Simulation summary

- wurtzite AlN, beryllium-hafnium pair (Be_Al–Hf_Al), charge -1, spin 1/2, about C1 symmetry, nucleus: N with 4 Al at 1.87 to 1.90 Å, 3.5 Å from the atom with the most spin: r²SCAN on HSE06 geometries (remark: in a test radical the isotropic part was over 25% off the all-electron value) ¹⁴N isotropic hyperfine coupling constant 21.9 MHz, dipolar hyperfine coupling T of ¹⁴N (A∥ = A_iso + 2T) 1.41 MHz
- wurtzite GaN, arsenic-lithium pair (As_N–Li_Ga), charge +1, spin 1/2, about C1 symmetry, nucleus: N with 1 Li at 1.89 Å and 3 Ga at 1.90 to 1.93 Å, 2.75 Å from the atom with the most spin: PBEsol on HSE06 geometries (remark: a lower, rearranged state exists) ¹⁴N isotropic hyperfine coupling constant 19.3 MHz, dipolar hyperfine coupling T of ¹⁴N (A∥ = A_iso + 2T) 7.03 MHz, C_Q(¹⁴N) -1.11 MHz, spin-up minus spin-down electron count in the atom's Voronoi cell 0.146 electrons
- h-BN, boron-magnesium pair (B_N–Mg_B), at the measured lattice, charge 0, spin 1/2, about C1 symmetry, nucleus: N with 3 B at 1.44 to 1.45 Å, 3.15 Å from the atom with the most spin, mean of 2 alike: PBEsol on HSE06 geometries ¹⁴N isotropic hyperfine coupling constant 3.10 MHz, dipolar hyperfine coupling T of ¹⁴N (A∥ = A_iso + 2T) 1.16 MHz, C_Q(¹⁴N) 0.13 MHz, spin-up minus spin-down electron count in the atom's Voronoi cell 0.022 electrons